First-principles data

Compound	Case	Theory	Remark	Ti-N bond length in the transition state (breaking bond) [angstrom]	Imaginary frequency of the transition state (magnitude, rigid slab) [cm^-1]	Total net Bader charge of the adsorbed species in the TS geometry [e]	Zero-point energy contribution to the forward activation barrier [eV]
the reaction Ti(N(CH3)2)2Cl2* → Ti(N(CH3)2)Cl2* + N(CH3)2* on Si-terminated C54-TiSi2(111) precovered with 13.9 H per nm²	1.36 nm² cell	rev-vdW-DF2	the surface itself rearranges; the layer rearranges into a higher form than its reference, and a lower one may exist; may include a further rebuilding of the surface; getting through the layer probably has a higher barrier	3.10	73	-1.07	0.08